First-principles data

When Cs2 O13 P4 Ti1 (P-1, no. 2) is calculated with HSE, the theoretical E_g (direct) is 4.53 eV, the theoretical fundamental gap including spin–orbit effects is 4.52 eV, the mass density is 3.25 g/cm³ and the energy relative to competing phases is -3 meV per atom.
When the (11-20) surface of Na1 Nb1 Te2 (R3m, no. 160) is calculated with r2SCAN+rVV10 (remark: perhaps lowered by a distortion), the surface energy γ is 0.66 J/m2.
When Ga2SiO4 (Pna21) is calculated with r²SCAN, the bulk elastic modulus is 37 GPa.
We ran r²SCAN on P-phase NaNbO3 and found that its theoretical E_g is 2.91 eV. In the lab, NaNbO3 (Pbcm) shows a band gap of 3.45 eV (orthorhombic perovskite).
We ran r²SCAN on Al1 Ni4 Ru1 Te2 (I4/mmm, no. 139) (remark: the magnetic order is undecided) and found that its max. atomic moment is 1.05 μ_B, its volume magnetization μ_0M is 0.00 T, its absolute DOS spin polarization at E_F is 0.00 % and its ferromagnetic stabilization energy relative to the lowest competing magnetic order is -2 meV per magnetic atom.
We ran r2SCAN+rVV10 on Ga2P2HCl (P21/m) and found that its theoretical E_g is 1.78 eV.
When Ac2 Fr1 Sb1 Te2 (P-3m1, no. 164) is calculated with HSE, the theoretical E_g is 1.37 eV.
We ran r²SCAN on Hf2 N2 Po1 (I4/mmm, no. 139) and found that its bulk elastic modulus is 103 GPa.
We ran r²SCAN on ZrTaVIr3Sn2Bi (Cm) and found that its theoretical V(dE_g/dV) is -0.57 eV, its dE_g/dP is 3.4 meV per GPa and its theoretical volume deformation potential of the minimum direct band gap is -1.42 eV.
We ran HSE on Al1 F31 Mg3 O1 Zn12 (Cm, no. 8) and found that its theoretical E_g is 4.89 eV.
When Ca5 Ge3 Y1 (Imm2, no. 44) (compare: mixture) is calculated with RPBE, the volume calculated with the RPBE functional is 31.39 Å³/atom and the RPBE formation energy is -0.561 eV atom⁻¹.
We ran r²SCAN on the (1 0 0) surface of cubic SrNbO3 and found that its electron work function is 2.52 eV.
When AcHfPS2 (Pnma) is calculated with rev-vdW-DF2, the V/N is 23.7 Å³/atom.
We ran r²SCAN on cubic NaWO3 and found that its bulk elastic modulus is 231 GPa.
We ran HSE06+D3 on Ga1 I1 (Cmcm, no. 63) and found that its magnetization M is 0.00 μB per atom.
We ran r²SCAN on Ge1 Pd1 (Cmcm, no. 63) and found that its magnetization M is 0.00 μB per atom.
We ran r²SCAN on O7 Sr1 Te2 (Imma, no. 74) and found that its bulk elastic modulus is 107 GPa.
When schafarzikite-type MgSb2O4 (ion: Cu, by: interstitial, directions: 1) is calculated with a search for hops corrected in HSE06 (with a learned potential, which alone relaxed some or all structures), the copper interstitial migration energy along the most favorable pathway (HSE06) is 0.27 eV.
We ran r²SCAN on ZrIr (Pnma) and found that its rigidity modulus is 56 GPa and its Young's modulus is 153 GPa.
We ran r²SCAN on a V_{O}× center in Ge1 O6 Zr2 (I41/a, no. 88) and found that its vacancy-induced Δμ_tot is 0.00 μ_B.
We ran r²SCAN on In1 Se2 Tl1 (R-3m, no. 166) and found that its ε_∞ (r2SCAN) is 11.02.
We ran HSE on Ba1 Cl1 F4 H6 N3 Zn3 (P1, no. 1) and found that its V/N is 13.0 Å³/atom.
When a single antimony impurity atom in Mo26 Sb1 (Im-3m, no. 229) is calculated with r²SCAN, the dissolution energy of the dopant is 0.64 eV, the E_sol(dopant) at the solubility limit is 0.64 eV, the dopant relaxation volume is 3.6 Å³ and the vacancy–solute binding energy E_b is 0.69 eV.
When Ag3 Ca1 O12 V2 Zn2 (Pn-3, no. 201) is calculated with r²SCAN (remark: the magnetic order is undecided), the max. atomic moment is 0.13 μ_B, the volume magnetization μ_0M is 0.05 T and the absolute DOS spin polarization at E_F is 93 %.